First-principles data

* Ti₂Co₃Ge (P6₃/mmc): PBEsol+DMFT largest screened d-shell local moment in the paramagnetic phase 0.136 μ_B, max. instantaneous d moment 1.625 μ_B, mass enhancement m*/m 1.302
* Fe₆BSi₂ (P6̄2m), (0001) in-plane biaxial strain of +1.5%: DFT-r2SCAN magnetization M 1.48 Bohr magnetons per atom
* HZn₂PS₅ (P1̄): HSE06@PBE calculated E_g 3.31 eV
* Ti₄RuAu (P4/mmm), [001] axis strained uniaxially by +1.2%: DFT-PBEsol R(589 nm) 62.05 %, index of refraction n for 589 nm light 3.709, k (589 nm) 4.113, index of refraction n for 193 nm light 1.158, k (193 nm) 2.417
* AmOCl (P4/nmm): DFT-PBEsol lattice parameter a 3.946 angstrom, lattice parameter c 6.682 angstrom, calculated density 9.402 g/cm3, avg. NN distance r_NN 2.541 angstrom, shortest O–X distance (X in the first shell) 2.296 angstrom, longest center-to-vertex distance in the O coordination polyhedron 2.296 angstrom [lab value: a = 4 Å, density = 8.96 g/cm³ (tetragonal, 298 K)]
* Mg5HgS4Te2 (P3m1): DFT-PBEsol formation energy -0.97 eV/atom
* Cd₂SeTe (P3m1), (112̄0) in-plane biaxial strain of +2%: DFT-r2SCAN strain energy 4.888 meV per atom, mean in-plane stress (negative in compression) 1.344 GPa
* Ge3SiC2 (Imm2): DFT-PBEsol DOS within ~0.2 eV of E_F 0.244 states/eV per atom